{"compound": "gas-phase dissociative electron attachment e⁻ + MgCl(OMe) → MgCl⁻ + OCH3", "method": "PBE0-D3(BJ)//ωB97X-D3(BJ)", "remark": "not checked against measurements", "thermochemical threshold energy at 0 K [eV]": 2.23}
{"compound": "missing O atom near the interface of amorphous HfO2 with amorphous InGaZnO4", "system": "1.5 Å into the amorphous HfO2 from interface 2, total charge 0, reaction: the O vacancy + H2 → 2 H on its cations", "method": "HISS", "remark": "one path at one site in one model; the reactants have a lower arrangement; not checked against measurements", "energy of the initial state relative to the neutral site alone and H2 in the gas [eV]": 0.75}
{"compound": "gaseous Ti(MeCp)I3⁻", "system": "doublet, anion of: triiodo(methylcyclopentadienyl)titanium", "method": "ωB97X-D3(BJ)", "zero-point energy [eV]": 3.136}
{"compound": "gas-phase reaction [InCl2(OMe)]2 → 2 InCl2(OMe)", "method": "a collision-limit estimate on PBE0-D3(BJ)", "remark": "not checked against measurements", "log10 of an upper bound on the high-pressure rate constant in s⁻¹ (200 °C)": -4.6, "log10 of an upper bound on the high-pressure rate constant in s⁻¹ (300 °C)": -0.2, "log10 of an upper bound on the high-pressure rate constant in s⁻¹ (400 °C)": 2.8}
{"compound": "the aqueous equilibrium [Ti(OH)4(H2O)2] + C3H6O3 ⇌ [Ti(C3H4O3)(OH)2(H2O)2] + 2 H2O", "system": "ligand, in any protonation state: L-lactate", "method": "PBE0-D3(BJ)/SMD//B3LYP-D4 with 12 explicit outer waters", "remark": "not checked against measurements, and ωB97M-V/SMD's mean absolute error on binding constants is 1.8 log units", "log10 of the equilibrium constant at 25 °C": 14.7}
{"compound": "Ta_Al substitution at the (101)[010] STGB in θ-CuAl2", "system": "1.08 solute atoms per nm²", "method": "r²SCAN + Landauer transport", "remark": "this method missed its lab check on pure metals' clean boundaries; a lower structure of the clean boundary exists; may not be converged", "specific resistance added to the clean boundary's [fΩ m²]": 0.156, "specific resistance [fΩ m²]": 0.824, "mean electron reflection probability [%]": 44.6, "Landauer conductance per area [×10¹⁵ S/m²]": 0.5412}
{"compound": "gaseous C7H9 (SMILES C[CH]C1=CC=CC1)", "method": "ωB97M-V//ωB97X-D3(BJ)", "remark": "not checked against measurements", "adiabatic electron affinity [eV]": 0.49}
{"compound": "free-standing ZrO2 slab (parent phase: antipolar orthorhombic Pbca, orientation: (211), cation layers: 5)", "system": "indexed on a 10.1 × 5.3 × 5.1 Å cell, with 4 H2O taken up on each face per 91 Å² cell", "method": "r²SCAN+rVV10", "remark": "not checked against measurements", "mean cation Bader charge in cation layer 1 (counted from the surface, mean of both faces) [e]": 2.67, "mean cation Bader charge in cation layer 2 (counted from the surface, mean of both faces) [e]": 2.68, "mean cation Bader charge in cation layer 3 (counted from the surface, mean of both faces) [e]": 2.68}
{"compound": "pristine Mo(110)", "system": "bis(tert-butylimido)bis(dimethylamido)molybdenum adsorbed on a full inhibitor layer of (dimethylamino)trimethylsilane (bound by SiMe3(NMe2) → SiC5H14N* + ½ H2; 2.0 per nm²), less one molecule per cell,, 1.54 nm² cell, gas at 10 Pa", "method": "transition-state theory on r²SCAN+rVV10", "remark": "not checked against measurements; with estimated vibrations", "log10 of the equilibrium fractional coverage by the intact molecule, ignoring reactions (250 °C)": 0.0}
{"compound": "amorphous InGaZnO4", "system": "Ga atom (bonded to 4 O at 1.82 to 1.98 Å), defect-free, quenched sample 5", "method": "HSE06 on r²SCAN geometries", "remark": "such values missed their lab check; a learned potential made the glass", "quadrupole coupling C_Q of ⁷¹Ga [MHz]": 28.0}
{"compound": "pair of neutral He and Br atoms in vacuum", "system": "lowest electronic state found, relative to the separate atoms", "method": "scalar-relativistic Hartree-Fock", "remark": "not checked against measurements", "interaction energy (2.2 Å apart) [eV]": 0.356, "interaction energy (2.4 Å apart) [eV]": 0.178, "interaction energy (2.6 Å apart) [eV]": 0.087, "interaction energy (2.8 Å apart) [eV]": 0.042}
{"compound": "layered hexagonal (held flat) Al0.75Sc0.25N with Mg on 4.17% of the cation sites and O on 4.17% of the anion sites", "system": "stress-free, one quasi-random Al34Sc12Mg2N46O2 cell", "method": "HSE06 on r²SCAN+rVV10 geometries", "remark": "not checked against measurements", "highest filled level relative to the wurtzite phase's (aligned at the anions) [eV]": 1.09, "lowest empty level relative to the wurtzite phase's (aligned at the anions) [eV]": -0.40}